At the r2SCAN ΔSCF on r2SCAN+rVV10 geometries level, a C atom (bonded to 2 H, C and Al; C-C 1.54 Å, C-Al 2.00 Å; one of 2 alike) of intact adsorbed Al(iBu)3 on α-cristobalite SiO2(101) surface with 4.9 single silanol groups per nm² (coverage 0.61 × 10¹⁴ cm⁻²) (remark: its lab check passed, but had no case like this) shows a C 1s binding energy (referenced to the vacuum level of the adsorbate-free surface, calibrated to one measured line) of 288.32 eV.